CdP2 (I4122), electrons by HSE06+SOC => Seebeck coefficient at 600 K (doping 1e+18 per cm³) -492 μV/K, Seebeck coefficient at 600 K (doping 1e+19 per cm³) -296 μV/K, Seebeck coefficient at 600 K (doping 1e+20 per cm³) -125 μV/K